{"compound": "delafossite LaCuO₂", "system": "+0.8% biaxial strain in the (10-10) plane", "method": "HSE06 hybrid DFT", "computed minimum direct energy gap [eV]": 3.988, "strain energy per atom [meV atom⁻¹]": 1.399, "mean in-plane normal stress in the tension-positive convention [GPa]": 1.544}
{"compound": "C₃H₅AuClN", "space_group": "P2₁/m, No. 11", "system": "at 8 GPa", "method": "DFT-LDA", "computed minimum direct energy gap [eV]": 2.921}
{"compound": "ZnInPTe", "space_group": "R3m", "system": "on the lattice of ZnInPSe", "method": "HSE06 hybrid DFT", "computed minimum direct energy gap [eV]": 1.746}
{"compound": "Cu₃NbSeTe₃", "space_group": "R3m, No. 160", "method": "HSE06 hybrid DFT", "computed minimum direct energy gap [eV]": 2.247, "harmonic average of the effective mass of holes over crystal directions [m_0]": 0.405}